α-quartz germanium dioxide (P3_121, #152), complex of O-site F and Ge-site Si, charge +1, C1 symmetry, local vibrational mode: the highest of 9 / r2SCAN (remark: its lab check passed, but had no case like this; may lie within the host's longitudinal optical band) / ²⁸Si→³⁰Si isotope shift of the harmonic frequency for the defect's Si atom: -8.1 cm^-1
Ge (germanium), complex of substitutional Si and a Li interstitial defect, at the measured lattice, charge +1, C2v symmetry, local vibrational mode: the 2nd highest of 6 / r2SCAN / ²⁸Si→³⁰Si isotope shift of the harmonic frequency for the defect's Si atom: -11.3 cm^-1
GaAs (gallium arsenide), complex of As-site N and As-site Si, charge -1, Cs symmetry, local vibrational mode: the 5th highest of 6, mainly a stretch of Ga-Si / r2SCAN / ²⁸Si→³⁰Si isotope shift of the harmonic frequency for the defect's Si atom: -9.8 cm^-1
c-indium oxide, complex of In-site Ti and a native O interstitial, charge +2, C1 symmetry, local vibrational mode: the only one found about its light atoms, mainly a stretch of O-O / r2SCAN (remark: its lab check passed, but had no case like this; further local modes may be missing) / harmonic wavenumber shift Δν on substituting ¹⁸O for ¹⁶O at the defect's oxygen site: -30.0 cm^-1 / Δω_harm (¹⁶O → ¹⁸O, one O at 1.34 Å from the defect O): -29.0 cm^-1
ZnO (zinc oxide), complex of Zn-site Ag and a Li interstitial defect, charge 0, Cs symmetry, local vibrational mode: the 6th highest of 6, mostly of atoms other than the defect's Li, in a phonon gap / r2SCAN (remark: its lab check passed, but had no case like this) / harmonic isotope shift for ⁷Li → ⁶Li substitution at the defect Li site: 0.6 cm^-1 / ¹⁶O → ¹⁸O isotope shift of the harmonic frequency for an O atom 1.82 Å from the defect Li atom: -9.2 cm^-1
wurtzite BeO (P63mc), B on Be's site next to B on Be's site, charge 0, C1 symmetry, local vibrational mode: the 2nd highest of 2, shared by the defect's B and B / r2SCAN (remark: its lab check passed, but had no case like this; may lie within the host's longitudinal optical band) / vibrational isotope shift Δν in the harmonic approximation with both B atoms of the complex changed from ¹¹B to ¹⁰B: 33.1 cm^-1